Q: What does DFT-r2SCAN give for interstitial hydrogen in amorphous InGaZnO4 (q = +1, hydroxyl, r(O–Ga) = 1.87 Å, r(O–In) = 2.21 Å, r(H···O) = 1.71 Å for the next-nearest O) (remark: a learned potential made the glass; this method's wavenumbers just missed their lab check)?
A: The O-H stretching mode frequency (harmonic) is 3162 cm^-1, the d(O–H) is 0.991 Å and the q_Bader(H) is 0.60 e.